Calculated properties

| Compound | Symmetry | Functional | Remark | Formation energy referenced to the I-42m phases of Cu3SbSe4 and Au3SbSe4 [meV per atom] |
|---|---|---|---|---|
| Cu2AuSbSe4 | I-42m | HSE | doubtful: the cell and its end members may not have kept one structure | -4.332 |